Task: estimate the r²SCAN+rVV10 result for ordered Rb₀.₅Na₀.₅AlBr₄ (space group R-3).
Answer: m_h* (ab plane) 11 m₀ and m_h* along c 6.5 m₀

Q: What does r²SCAN+rVV10 give for AuCdKS₂ (space group P2/c)?
A: The effective electron mass in the b direction is 0.40 m₀, the effective mass of conduction electrons along a direction inclined 9° to the reciprocal lattice vector a* is 0.43 m₀ and the effective electron mass at 9° to the c direction is 0.55 m₀.

Q: What does r²SCAN give for ordered Zr₀.₈Ti₀.₂Rh (space group P4/mmm)?
A: The optical dielectric constant (real part, 633 nm) is -1.6 and the Im(ε) at 633 nm is 15.

Q: What does r²SCAN give for Ca₃Cu₃As₄O₁₆ (space group P2₁/c)?
A: The bulk/shear modulus ratio is 1.73, the longitudinal sound velocity is 5.21 km/s, the transverse sound velocity is 2.98 km/s, the average speed of sound is 3.31 km/s, the characteristic Debye temperature Θ is 417 K and the κ_ph,min is 1.1 W m⁻¹ K⁻¹.